Simulation summary

* IrFe8 (I4/mmm): DFT (PBEsol) (remark: doubtful) density of states within about 0.2 eV of the Fermi level 1.435 states/eV per atom, spin polarisation near the Fermi level -1.30 %, largest spin moment on one atom 1.313 μB
* ordered CuIn2.5Ga0.5P2S2 (I-42m): HSE06 hybrid DFT theoretical smallest direct gap 1.253 eV
* MnWP2 (P63/mmc): DFT-LDA (remark: without LO-TO splitting) highest zone-center phonon 427 cm⁻¹
* LaRu2AsP (I4mm): PBEsol+DMFT largest lasting moment of a d shell in the paramagnet 0.040 μB, largest instantaneous moment of a d shell 1.453 μB, mass enhancement of the quasiparticles 1.067